DFT results

Co_1 on Au(111) by r2SCAN+rVV10 -> shortest distance to an Au atom at the most stable adsorption site 2.50 Å, height h at the preferred adsorption site, above the top atom of the clean surface 1.75 Å, QTAIM (Bader) charge at the minimum-energy site 0.50 e, adatom local spin magnetic moment, magnitude, by Hirshfeld analysis at the energetically most favourable site 2.16 μB, ΔE(hcp − fcc) 0.024 eV